Calculated properties

At the HSE06 hybrid DFT level, Cu on Ti's site in anatase TiO2 (space group I41/amd) (charge -2, spin 1/2, about C2v symmetry, nucleus: O with 2 Ti at 1.85 to 1.92 Å and 1 Cu at 1.98 Å, 1.98 Å from the atom with the most spin, mean of 2 alike) shows a ¹⁷O HFC principal value Aii (lowest in magnitude) of -31.3 MHz, a ¹⁷O A-tensor eigenvalue of intermediate magnitude of -31.8 MHz, a ¹⁷O HFC principal value Aii (greatest in magnitude) of -51.2 MHz and an A_iso^core(¹⁷O) of 4.63 MHz.
According to ωB97M-V//PBE0-D3(BJ), the gas-phase reaction AlMe2(NHMe) → AlHMe2 + HN=CH2 (remark: not checked against measurements) has an enthalpy of reaction at 298 K of 202.9 kJ/mol, a reaction Gibbs energy, ΔrG, at T = 298 K and p = 1 bar of 157 kJ/mol, a reaction Gibbs energy, ΔrG, at T = 500 K and p = 1 bar of 125 kJ/mol and a reaction Gibbs energy, ΔrG, at T = 700 K and p = 1 bar of 94 kJ/mol.
According to r2SCAN meta-GGA, Mg on Cu's site at the top of the slip by 1/2[1-10] on (110) in Cu (space group Fm-3m) (remark: not checked against measurements) has an E_seg at the site nearest the fault plane, negative for binding of -0.099 eV and a minimum segregation energy among sites near the fault, negative if attractive of -0.115 eV.
At the PBE0-D3(BJ)//ωB97X-D3(BJ) level, the reactant complex of the gas-phase reaction HfCpCl3 + Si(NH2)4 → Hf(NHSi(NH2)3)Cl3 + CpH (singlet; second reactant: a molecular model of an amino group; surface modeled: silicon nitride) (remark: not checked against measurements) shows a 298 K enthalpy referenced to the isolated reactants of -123.0 kJ/mol.